{"compound": "amorphous InGaZnO4 of low density (5.53 g/cm³)", "system": "Zn atom (bonded to 5 O; 3.97 Å from the defect) at interstitial H (charge -1; as a hydroxyl; nearest metals Ga at 2.3 Å, Ga at 2.4 Å, Ga at 3.0 Å, Ga at 3.0 Å and Ga at 3.1 Å)", "method": "r2SCAN", "remark": "not checked against measurements; a learned potential made the glass; metals trap two of the electrons, and in HSE06 such forms are almost never as stable as charge +1; includes a lasting rearrangement of the glass; without the cell's charged background, about 0.2 eV higher per unit of positive charge; with the core hole its sign may differ", "ΔEB(Zn 1s, initial state) with respect to the pristine-film Zn average [eV]": -0.45, "initial-state Zn 1s core-level binding energy shift relative to the same atom in the defect-free structure [eV]": 0.22}